Calculated properties

Calculations on Ru substituting for Co at the Σ5 (310)[001] symmetric tilt grain boundary in fluorite CoSi2 (1.12 solute atoms per nm²) with PBEsol (remark: not checked against measurements; a lower structure may exist) yield a segregation energy from the same sort of site in bulk CoSi2 (negative if bound) at the most stable site of -1.27 eV.